| Compound | Symmetry | Case | Theory | Remark | Result |
|---|---|---|---|---|---|
| amorphous InGaZnO4 | - | Zn atom (neighbours O at 1.92, 1.94, 1.96 and 2.15 Å; nearest metal In at 2.88 Å; 3.4 Å from the defect) at an O vacancy (charge +2; the missing O was bonded to 2 Ga and 1 Zn; nearest metals Zn at 1.8 Å, Ga at 2.2 Å, Ga at 2.3 Å, Zn at 2.9 Å and Zn at 3.4 Å) | LAK on r2SCAN geometries | such values missed their lab check; a learned potential made the glass | ⁶⁷Zn quadrupole coupling C_Q (eQV_zz/h) 27.3 MHz; quadrupole asymmetry parameter η 0.32 |
| reaction of adsorbed TiBr4 with adsorbed AlH3 to give adsorbed AlH3Br and adsorbed TiBr3 on Al-terminated γ-TiAl(110) | - | - | r2SCAN+rVV10//rev-vdW-DF2 | the same calculation in rev-vdW-DF2 missed its lab check; a lower path, on which other bonds change too, may exist; the slab's lower magnetic state isn't used | energy barrier measured from the isolated adsorbed reactants 1.14 eV |
| amorphous In-Ga-Zn oxide (In:Ga:Zn = 2:2:1) | - | In atom (bonded to 5 O; 3.95 Å from the defect) at interstitial H (charge -1; as H on metal; nearest metals Zn at 1.8 Å, In at 1.8 Å, Ga at 2.5 Å, Ga at 3.1 Å and In at 3.2 Å) | HSE06 on r2SCAN geometries | such values missed their lab check, which had only other elements; a learned potential made the glass; usually not the lowest form at this charge | ¹¹⁵In quadrupolar coupling constant C_Q -250 MHz |
| bare TiN(100) | - | Cl atom (bonded to Si, and to Ti of the surface; one of 3 alike) of intact adsorbed SiHCl3, coverage 0.86 per nm² | PBEsol ΔSCF on r2SCAN+rVV10 geometries | its lab check passed, but had no case like this; at best metastable, as a reacted form is lower | Cl 2p3/2 core-level binding energy relative to EF (calibrated against one experimental peak) 199.76 eV |
| bixbyite In2O3 | Ia-3 | F on O's site next to Mg on In's site, charge +1, spin 1/2, on the In site with 6 O at a mean 2.18 Å, about C1 symmetry, nucleus: In with 5 O at 2.08 to 2.19 Å, 2.57 Å from the atom with the most spin | PBEsol on HSE06 geometries | the isotropic part lacks core polarization | A_iso(¹¹⁵In) -129 MHz; b(¹¹⁵In) (A∥ = a + 2b) 1.05 MHz |
| CoAl (cobalt aluminide) | Pm-3m | F at a vacancy trap on the Co sublattice, F next to 1 Co and 4 Al | r2SCAN meta-GGA | run without spin, though r2SCAN would give the crystal moments | F Bader charge -1.01 e; Bader atomic volume of fluorine 9.6 Å3 |
| bare Ru(0001) | - | C atom (in CH3Al; bonded to 3 H and Al) of reacted AlMe3 (split into CH3Al (on Ru) and 2 × CH3 (on Ru)), coverage 0.99 per nm² | RPBE ΔSCF on r2SCAN+rVV10 geometries | its lab check passed, but had no case like this; other products may be lower | C 1s core-level binding energy relative to EF (calibrated against one experimental peak) 283.59 eV |
| monoclinic zirconium dioxide | - | Zr interstitial (Zr_i), charge +1, spin 1/2, about C1 symmetry, nucleus: Zr with 7 O at 2.13 to 2.29 Å and 1 Zr at 2.76 Å, 2.76 Å from the atom with the most spin | r2SCAN on HSE06 geometries | hardly checked against measurements for such a metal; much of the isotropic part may be the PAW potential's error; the isotropic part is numerically unsure by about 3 MHz; the orbital term is left out, and may be large; the isotropic part lacks core polarization; in a test radical the isotropic part was over 25% off the all-electron value | ⁹¹Zr isotropic hyperfine coupling constant -17.8 MHz |
| amorphous oxide with a metal composition of In:Ga:Zn = 4:2:3 | - | O atom (bonded to 1 Ga and 2 Zn; 3.32 Å from the defect) at an O vacancy (charge +2; the missing O was bonded to 1 Ga and 2 Zn; nearest metals Zn at 2.0 Å, Ga at 2.1 Å, Zn at 2.3 Å, In at 3.5 Å and Ga at 3.6 Å) | r2SCAN meta-GGA | not checked against measurements; a learned potential made the glass; without the cell's charged background, about 0.2 eV higher per unit of positive charge; with the core hole its sign may differ | initial-state O 1s core-level binding energy shift relative to the O average in the defect-free film 0.10 eV; initial-state chemical shift of the O 1s XPS binding energy from the same atom's defect-free value 0.03 eV |
| Si2H6* → 2 SiH3* on the Si-terminated TiSi(210) surface (b < c < a) | - | - | harmonic transition-state theory on optB88-vdW//rev-vdW-DF2 | the same calculation in rev-vdW-DF2 missed its lab check on barriers | log10 kb (s⁻¹ per site, unit coverages) at 300 °C 8.2; base-10 logarithm of the reactive sticking coefficient at 300 °C 0.0 |
| amorphous HfO2 with 6.7 OH per nm² | - | reaction O-H* + Hf(MeCp)2Me(OMe) → O-Hf(MeCp)2(OMe)* + CH4 (Hf(MeCp)2Me(OMe) = methoxo(methyl)bis(methylcyclopentadienyl)hafnium) at a full inhibitor layer of acetylacetone (enol) (bound by Hacac + OH* → C5H7O2* + H2O; 3.3 per nm²), less one molecule per cell,, 1.19 nm² cell, gas at 10 Pa | transition-state theory on ωB97M-V//r2SCAN+rVV10 | not checked against measurements; an unconfirmed saddle; one patch of a glass that a learned potential made; the separated products may be too high; with estimated vibrations | log10 of the net turnover frequency in s⁻¹ at 150 °C, neglecting competing reactions -18.9; log10 of the net turnover frequency in s⁻¹ at 250 °C, neglecting competing reactions -16.2; log10 of the net turnover frequency in s⁻¹ at 350 °C, neglecting competing reactions -14.4 |
| adsorbate-free α-Al2O3(0001) | - | ordered monolayer of the thiol C8H18S (R-SH → RS* + H*, R = octyl, H* on a surface anion), 2.56 molecules per nm², 1 per cell | BEEF-vdW on rev-vdW-DF2 geometries | this kind of calculation missed its lab check; such changes were mostly too negative | vacuum level shift ΔE_vac on coating, excluding band bending 1.16 eV |
| amorphous In-Ga-Zn oxide (In:Ga:Zn = 2:1:3) | - | O atom (bonded to 1 In, 1 Ga and 2 Zn; to 1 Ga and 2 Zn without the defect; 3.41 Å from the defect) at interstitial H (charge +1; as a hydroxyl; nearest metals Zn at 2.3 Å, Zn at 2.4 Å, Ga at 2.5 Å, In at 2.9 Å and In at 2.9 Å) | HSE06 on r2SCAN geometries | such values missed their lab check; a learned potential made the glass | ¹⁷O QCC (C_Q) -2.76 MHz |
| non-crystalline Si3N4 with 4.3 surface NH2 and 4.3 surface NH per square nanometer | - | trichloro(cyclopentadienyl)hafnium adsorbed on a full inhibitor layer of acetylacetone (enol) (bound by Hacac + NH2* → C5H7O2* + NH3; 3.4 per nm²), less one molecule per cell,, 1.16 nm² cell, gas at 10 Pa | transition-state theory on ωB97M-V//r2SCAN+rVV10 | not checked against measurements; one patch of a glass that a learned potential made; the slab has a lower form; with estimated vibrations | log10 θeq of the intact molecule at 250 °C, neglecting reactions -6.6 |
| a-SiO2 with OH:Si = 1:6 (Si36O75H6 cell) | - | reaction Si-OH + H2O → Si-OH + H2O of one molecule with one Si-OH bond, mean over 3 typical bonds | PBE0-D3(BJ) on r2SCAN+rVV10 geometries | barely checked against measurements; the glass is a bond-switching model; probably about 0.2 eV too low, to judge by coupled cluster on molecules; at some sites it includes the molecule's move from another atom, where it may react more easily | activation barrier ΔE‡ referenced to the molecule's most stable precursor state at the bond 1.26 eV |
| gaseous PtH | - | name: platinum monohydride | r2SCAN-D4//ωB97X-D3(BJ) | not checked against measurements | vertical IE 9.37 eV |